Simulation summary

With PBEsol+DMFT, we obtain for Co3Pt3Ni2 (Immm) a theoretical bandgap energy of 0.00 eV. Calculations on Zn on the Si site in Y$_{2}$PtSi$_{3}$ (P6/mmm) (1 in every 12 substituted) with DFT-r2SCAN yield a substitutional energy of 0.75 eV. Calculations on a neutral P-on-In antisite (site 1 of 5) in In$_{5}$AlP$_{5}$Sb (P3m1) (48-atom simulation cell, with respect to the elemental phases) with DFT-r2SCAN yield a defect formation energy of 2.57 eV. Calculations on a neutral Mg-on-Zn antisite in Mg7Zn (P3m1) (72-atom cell) with DFT-r2SCAN yield an average outward breathing displacement of the defect's nearest neighbours of 0.064 Å and a max. displacement of host atoms of 0.071 Å. With r²SCAN+SOC, we obtain for As on the Si site (4-fold site) in Ca$_{2}$Rh$_{4}$AlSi$_{3}$ (C222) (1 in every 9 substituted) (remark: doubtful: it includes the strain energy of another functional's geometry) a substitutional energy of 0.18 eV. Calculations on Ga$_{2}$PSb (010) (Cm) (6.1 Å slab) with DFT-PBEsol yield a specific surface energy of 0.66 J/m^2. With r²SCAN+D3(BJ), we obtain for Ag2RhCl6 (R-3) a ΔH$_{f}$ of -0.73 eV/atom. With DFT-PBEsol, we obtain for Pb$_{2}$SnS$_{3}$ (010) (Imm2) (8.8 Å slab) an electron affinity of 3.40 eV. Calculations on Hf$_{2}$TiCrN$_{4}$ (I-4m2) with DFT-HSE06 yield a magnetic moment per atom of 0.40 μB/atom. Calculations on BeZnS$_{2}$ (010) (Cm) (5.4 Å slab) with r²SCAN+D4 yield an electron affinity of 3.65 eV. With DFT-PBEsol, we obtain for a (100) thin film of Y$_{4}$Al$_{2}$O (roughly 11 angstroms thick, using the ordered phase's crystallographic axes) a lattice parameter a of 4.542 Å, a b-axis length of 15.78 Å, an average nearest-neighbour interatomic distance of 2.609 Å and a separation of the outermost nuclei along the surface normal of 9.339 Å. Calculations on SnGeSi$_{4}$ (100) (I-4m2) (H-passivated thin film, t = 6.0 Å) with optPBE-vdW yield an electron affinity of 3.56 eV. With DFT-r2SCAN, we obtain for PtPb$_{2}$ (I4/mcm) an electronic density of states near the Fermi level (within about 0.4 eV) of 0.471 states/eV per atom. Calculations on CaIr$_{2}$In$_{7}$ (I4/mmm) with MACE-MPA-0 (machine-learned potential) yield a Hill shear modulus of 26.47 GPa, a Hill Young's modulus E$_{H}$ of 68.75 GPa, a c$_{11}$ of 96.61 GPa, a c$_{12}$ of 30.57 GPa, a c$_{13}$ of 43.46 GPa and a c$_{33}$ of 83.81 GPa. With DFT (LDA), we obtain for a neutral Sr vacancy (site 2 of 2) in SrAs (P-6m2) (calculated in a cell of 32 atoms) a theoretical gap between the highest occupied and lowest unoccupied levels of 0.000 eV. Calculations on the (110) surface of MgPtIn (F-43m) (8.9 Å film) with r²SCAN+SOC yield an electronic density of states near the Fermi level (within about 0.2 eV) of 0.415 states/eV per atom.